m-hafnium oxide, In substitutional on Hf, q = -1, defect density 1×10²⁰ cm⁻³, without phonon-carrier scattering, orientational average by HSE06 (partly with r²SCAN force constants) + T-matrix and Boltzmann transport (remark: the same calculation in r2SCAN missed its lab check on dopants that give free carriers; the defect's scattering is probably a little low; the host's anharmonic force constants fit less well than usual) => lattice thermal conductivity κL at 300 K for a boundary mean free path of 20 nm 5.20 W/mK, lattice thermal conductivity κL at 300 K for a boundary mean free path of 100 nm 8.04 W/mK, lattice thermal conductivity κL at 300 K for a boundary mean free path of 1000 nm 11.1 W/mK
baddeleyite (zirconia), vacancy on the O sublattice, fourfold-coordinated O site, +2 charge state, free-carrier scattering neglected, directionally averaged by PBEsol (partly with r²SCAN force constants) + T-matrix and Boltzmann transport (remark: the same calculation in r2SCAN missed its lab check on dopants that give free carriers; the defect's scattering is probably a little low; the host's anharmonic force constants fit less well than usual; a lower structure may have been missed; this charge state may not be the stable one) => κ_lat(300 K) at a defect concentration of 1×10¹⁷ cm⁻³ 10.7 W/mK, κL at 300 K with 1 × 10¹⁸ defects/cm³ 10.7 W/mK, 300 K lattice thermal conductivity at a defect density of 1E19 cm-3 10.5 W/mK, 300 K lattice thermal conductivity at a defect density of 1E20 cm-3 8.94 W/mK, κL at 300 K with 1 × 10²¹ defects/cm³ 5.13 W/mK
diamond (carbon), Br on a lattice site, charge state +1, free-carrier scattering neglected by PBEsol (partly with r²SCAN force constants) + T-matrix and Boltzmann transport (remark: the same calculation in r2SCAN missed its lab check on dopants that give free carriers; from a small supercell, whose images affect the defect strongly; the force constants are rough) => κ_lat(300 K) at a defect concentration of 1×10¹⁷ cm⁻³ 2280 W/mK, κL at 300 K with 1 × 10¹⁸ defects/cm³ 2090 W/mK, 300 K lattice thermal conductivity at a defect density of 1E19 cm-3 1350 W/mK, 300 K lattice thermal conductivity at a defect density of 1E20 cm-3 435 W/mK
diamond cubic silicon [Fd-3m, #227], Hf on a lattice site, 1×10²⁰ cm⁻³ neutral defects, Hf displaced from the lattice site after relaxation by PBEsol (partly with r²SCAN force constants) + T-matrix and Boltzmann transport (remark: the same calculation in r2SCAN missed its lab check; from a small supercell, whose images affect the defect strongly) => lattice thermal conductivity κL at 300 K for a boundary mean free path of 20 nm 9.75 W/mK, lattice thermal conductivity κL at 300 K for a boundary mean free path of 100 nm 15.3 W/mK, lattice thermal conductivity κL at 300 K for a boundary mean free path of 1000 nm 19.9 W/mK
zinc blende indium phosphide, Ge substitutional on P, charge state -1, free-carrier scattering neglected, defect concentration 1 × 10²⁰ cm⁻³ by r²SCAN + T-matrix and Boltzmann transport (remark: this method missed its lab check on dopants that give free carriers; the defect's scattering is probably a little low) => κL (300 K, defect IFC perturbation only) 47.1 W/mK
indium gallium zinc oxide [R3m, #160], Nb substitutional on Ga, ordered structure, charge state +2, phonon-carrier scattering neglected, defect concentration 1×10²⁰ cm⁻³, directionally averaged by PBEsol (partly with r²SCAN force constants) + T-matrix and Boltzmann transport (remark: the same calculation in r2SCAN missed its lab check on dopants that give free carriers; the defect's scattering is probably a little low; the real, disordered material conducts heat much less well) => lattice thermal conductivity κL at 300 K for a boundary mean free path of 20 nm 4.86 W/mK, lattice thermal conductivity κL at 300 K for a boundary mean free path of 100 nm 8.51 W/mK, lattice thermal conductivity κL at 300 K for a boundary mean free path of 1000 nm 14.6 W/mK
cubic BAs [F-43m], C on B's site, neutral, 1 unpaired electron, 1e20 defects/cm³ by PBEsol (partly with r²SCAN force constants) + T-matrix and Boltzmann transport (remark: the same calculation in r2SCAN missed its lab check; leaves out scattering by the defect's spin or reorientation; rough, as its electronic state depends on the k-points; sensitive to a small gap between the defect's levels) => lattice thermal conductivity κL at 300 K in the mass-only approximation for defect scattering 1250 W/mK, κL (300 K, defect IFC perturbation only) 248 W/mK
bixbyite indium oxide, H substitutional on O, charge state +1, free-carrier scattering neglected by HSE06 (partly with r²SCAN force constants) + T-matrix and Boltzmann transport (remark: the same calculation in r2SCAN missed its lab check on dopants that give free carriers; the defect's scattering is probably a little low; rough, as an atom is too loosely held to be harmonic) => κ_lat(300 K) at a defect concentration of 1×10¹⁷ cm⁻³ 12.8 W/mK, κL at 300 K with 1 × 10¹⁸ defects/cm³ 12.7 W/mK, 300 K lattice thermal conductivity at a defect density of 1E19 cm-3 12.3 W/mK, 300 K lattice thermal conductivity at a defect density of 1E20 cm-3 9.92 W/mK, κL at 300 K with 1 × 10²¹ defects/cm³ 5.49 W/mK
wurtzite AlN [P63mc], As on Al's site, charge -2, As relaxed off the site, no free-carrier scattering, 1e20 defects/cm³, averaged over directions by r²SCAN + T-matrix and Boltzmann transport (remark: this method missed its lab check on dopants that give free carriers) => lattice thermal conductivity κL at 300 K in the mass-only approximation for defect scattering 184 W/mK
magnesium oxide [Fm-3m, #225], Pt substitutional on Mg, neutral defect with 2 unpaired electrons, concentration 1 × 10²⁰ cm⁻³ by HSE06 (partly with r²SCAN force constants) + T-matrix and Boltzmann transport (remark: the same calculation in r2SCAN missed its lab check; leaves out scattering by the defect's spin or reorientation) => lattice thermal conductivity κL at 300 K in the mass-only approximation for defect scattering 42.1 W/mK, κL (300 K, defect IFC perturbation only) 48.0 W/mK
zinc-blende InAs [F-43m], Ga on In's site, neutral, 1e20 defects/cm³ by PBEsol (partly with r²SCAN force constants) + T-matrix and Boltzmann transport (remark: the same calculation in r2SCAN missed its lab check; the host's gap nearly or wholly closes in this functional) => lattice thermal conductivity κL at 300 K in the mass-only approximation for defect scattering 18.9 W/mK, κL (300 K, defect IFC perturbation only) 18.7 W/mK
zinc blende gallium arsenide [F-43m, #216], Zr substitutional on Ga, charge state +1, free-carrier scattering neglected, defect concentration 1 × 10²⁰ cm⁻³ by PBEsol (partly with r²SCAN force constants) + T-matrix and Boltzmann transport (remark: the same calculation in r2SCAN missed its lab check on dopants that give free carriers; the defect's scattering is probably a little low; from a small supercell, whose images affect the defect strongly) => lattice thermal conductivity κL at 300 K for a boundary mean free path of 20 nm 4.63 W/mK, lattice thermal conductivity κL at 300 K for a boundary mean free path of 100 nm 8.39 W/mK, lattice thermal conductivity κL at 300 K for a boundary mean free path of 1000 nm 13.5 W/mK
3C-silicon carbide [F-43m, #216], Zr substitutional on C, q = +2, off-site relaxation to a geometry resembling Zr_i + neighboring vacancy, w/o free-carrier scattering by PBEsol (partly with r²SCAN force constants) + T-matrix and Boltzmann transport (remark: the same calculation in r2SCAN missed its lab check on dopants that give free carriers; the defect's scattering is probably a little low; may not be converged in the phonon mesh; from a small supercell, whose images affect the defect strongly) => κ_lat(300 K) at a defect concentration of 1×10¹⁷ cm⁻³ 477 W/mK, κL at 300 K with 1 × 10¹⁸ defects/cm³ 440 W/mK, 300 K lattice thermal conductivity at a defect density of 1E19 cm-3 310 W/mK, 300 K lattice thermal conductivity at a defect density of 1E20 cm-3 141 W/mK
β-silicon nitride, S substitutional on N, site: N 2c (3-fold axis), charge state: +1, 1E20 defects/cc, w/o free-carrier scattering by r²SCAN + T-matrix and Boltzmann transport (remark: this method missed its lab check on dopants that give free carriers; the defect's scattering is probably a little low; this method makes the pure crystal's conductivity far too high) => lattice thermal conductivity perpendicular to the c axis at 300 K 92.6 W/mK, phonon thermal conductivity parallel to the c-axis at T = 300 K 187 W/mK
BN [F-43m], Ta on B's site, neutral, 2 unpaired electrons by HSE06 (partly with r²SCAN force constants) + T-matrix and Boltzmann transport (remark: the same calculation in r2SCAN missed its lab check; leaves out scattering by the defect's spin or reorientation; the force constants are rough) => κ_lat(300 K) at a defect concentration of 1×10¹⁷ cm⁻³ 877 W/mK, κL at 300 K with 1 × 10¹⁸ defects/cm³ 845 W/mK, 300 K lattice thermal conductivity at a defect density of 1E19 cm-3 683 W/mK, 300 K lattice thermal conductivity at a defect density of 1E20 cm-3 290 W/mK, κL at 300 K with 1 × 10²¹ defects/cm³ 54.5 W/mK
wurtzite beryllium oxide, Li substitutional on Be, q = -1, defect density 1×10²⁰ cm⁻³, without phonon-carrier scattering, orientational average by r²SCAN + T-matrix and Boltzmann transport (remark: this method missed its lab check on dopants that give free carriers) => lattice thermal conductivity κL at 300 K in the mass-only approximation for defect scattering 350 W/mK
tetragonal germanium dioxide, directionally averaged by r²SCAN + Boltzmann transport (3- and 4-phonon and isotope scattering) (remark: not checked against measurements) => lattice thermal conductivity κL at 300 K for a boundary mean free path of 20 nm 15.3 W/mK, lattice thermal conductivity κL at 300 K for a boundary mean free path of 100 nm 28.4 W/mK, lattice thermal conductivity κL at 300 K for a boundary mean free path of 1000 nm 43.8 W/mK
wurtzite GaN [P63mc], Nb on Ga's site, charge +2, no free-carrier scattering, averaged over directions by PBEsol (partly with r²SCAN force constants) + T-matrix and Boltzmann transport (remark: the same calculation in r2SCAN missed its lab check on dopants that give free carriers; the defect's scattering is probably a little low; from a small supercell, whose images affect the defect strongly) => κ_lat(300 K) at a defect concentration of 1×10¹⁷ cm⁻³ 224 W/mK, κL at 300 K with 1 × 10¹⁸ defects/cm³ 223 W/mK, 300 K lattice thermal conductivity at a defect density of 1E19 cm-3 208 W/mK, 300 K lattice thermal conductivity at a defect density of 1E20 cm-3 143 W/mK, κL at 300 K with 1 × 10²¹ defects/cm³ 60.7 W/mK
corundum (alumina), C substitutional on Al, 1×10²⁰ cm⁻³ neutral defects, each with 1 unpaired electron and carbon relaxed off-center, averaged over crystal directions by HSE06 (partly with r²SCAN force constants) + T-matrix and Boltzmann transport (remark: the same calculation in r2SCAN missed its lab check; leaves out scattering by the defect's spin or reorientation) => lattice thermal conductivity κL at 300 K for a boundary mean free path of 20 nm 10.8 W/mK, lattice thermal conductivity κL at 300 K for a boundary mean free path of 100 nm 17.6 W/mK, lattice thermal conductivity κL at 300 K for a boundary mean free path of 1000 nm 26.1 W/mK
wurtzite zinc oxide [P6_3mc, #186], P substitutional on Zn, defects of charge +3, no scattering by free electrons or holes, mean over crystal directions by HSE06 (partly with r²SCAN force constants) + T-matrix and Boltzmann transport (remark: the same calculation in r2SCAN missed its lab check on dopants that give free carriers; the defect's scattering is probably a little low) => κ_lat(300 K) at a defect concentration of 1×10¹⁷ cm⁻³ 54.0 W/mK, κL at 300 K with 1 × 10¹⁸ defects/cm³ 52.5 W/mK, 300 K lattice thermal conductivity at a defect density of 1E19 cm-3 43.6 W/mK, 300 K lattice thermal conductivity at a defect density of 1E20 cm-3 23.9 W/mK, κL at 300 K with 1 × 10²¹ defects/cm³ 9.10 W/mK
diamond-cubic germanium, Y on a lattice site, charge state +1, off-center Y, free-carrier scattering neglected, defect concentration 1×10²⁰ cm⁻³ by r²SCAN + T-matrix and Boltzmann transport (remark: this method missed its lab check on dopants that give free carriers; rough, as an atom is too loosely held to be harmonic; sensitive to a small gap between the defect's levels) => lattice thermal conductivity κL at 300 K for a boundary mean free path of 20 nm 5.57 W/mK, lattice thermal conductivity κL at 300 K for a boundary mean free path of 100 nm 9.30 W/mK, lattice thermal conductivity κL at 300 K for a boundary mean free path of 1000 nm 13.0 W/mK
zinc blende Ge0.5Si0.5, Hf substitutional on Ge, ordered structure, neutral charge state, off-center Hf, defect concentration 1×10²⁰ cm⁻³ by PBEsol (partly with r²SCAN force constants) + T-matrix and Boltzmann transport (remark: the same calculation in r2SCAN missed its lab check; from a small supercell, whose images affect the defect strongly; the real, disordered material conducts heat much less well) => lattice thermal conductivity κL at 300 K in the mass-only approximation for defect scattering 47.9 W/mK, κL (300 K, defect IFC perturbation only) 38.3 W/mK
α-gallium oxide [R-3c, #167], As substitutional on O, charge state -1, free-carrier scattering neglected, defect concentration 1 × 10²⁰ cm⁻³ by PBEsol (partly with r²SCAN force constants) + T-matrix and Boltzmann transport (remark: the same calculation in r2SCAN missed its lab check on dopants that give free carriers; the defect's scattering is probably a little low) => lattice thermal conductivity perpendicular to the c axis at 300 K 10.5 W/mK, phonon thermal conductivity parallel to the c-axis at T = 300 K 11.1 W/mK
wurtzite indium nitride [P6_3mc, #186], vacancy on the N sublattice, defects of charge +3, no scattering by free electrons or holes, mean over crystal directions by r²SCAN + T-matrix and Boltzmann transport (remark: this method missed its lab check on dopants that give free carriers; the defect's scattering is probably a little low; a lower structure may have been missed; this charge state may not be the stable one) => κ_lat(300 K) at a defect concentration of 1×10¹⁷ cm⁻³ 117 W/mK, κL at 300 K with 1 × 10¹⁸ defects/cm³ 112 W/mK, 300 K lattice thermal conductivity at a defect density of 1E19 cm-3 87.5 W/mK, 300 K lattice thermal conductivity at a defect density of 1E20 cm-3 39.7 W/mK, κL at 300 K with 1 × 10²¹ defects/cm³ 12.0 W/mK